Calculated properties

HSE06 hybrid DFT run on ScCu4ZnAl2 (space group P4/mmm), on the lattice of TiCu4ZnAl2 finished: density of states within about 0.2 eV of the Fermi level = 0.288 states/eV per atom
DFT (PBEsol) run on ordered Mg₀.₂Cd₀.₈Se (space group R3m) finished: lowest optical phonon at the zone centre (negative if imaginary) = 24.04 cm⁻¹
PET-MAD-S 1.6 (machine-learned potential) run on SrAg₂Zn₂ (space group I4/mmm) finished: lowest optical phonon at the zone centre (negative if imaginary) = 54.40 cm⁻¹
DFT (PBEsol) run on Cd₄Zn₃S₅Te₂ (space group R3m), biaxial ε_∥ = +0.5%, (0001) plane finished: volume = 24.8 Å³ per atom
DFT (PBEsol) run on ordered Sr₀.₅Ca₀.₅O₂ (space group C2) finished: energy of formation = -2.05 eV per atom
BEEF-vdW run on rhombohedral MoS₂, uniaxially strained by -1.5% along [11-20] finished: energy relative to the unstrained cell = 2.738 meV/atom, uniaxial stress, positive in tension = -2.912 GPa
vdW-DF2 run on Mg₂NiIr (space group Fm-3m) finished: energy of formation = -0.46 eV per atom
DFT (PBEsol) run on Y₂Sc₂AlN₅ (space group R3m) finished: energy of formation = -1.71 eV per atom
mTASK run on KSrTlCl₆ (space group P312) finished: mean electron mass = 2.40 electron masses
MS-B86bl run on Mg6Zr2NbPb3 (space group C2/m) finished: volume = 21.7 Å³ per atom
LC-ωPBE run on CdBeZn2S4 (space group P3m1) (remark: without LO-TO splitting) finished: top optical phonon = 624 cm⁻¹
r2SCAN+rVV10 run on TiRuNiAl (space group F-43m), on the lattice of TiFeNiAl finished: net moment = 0.11 μB per atom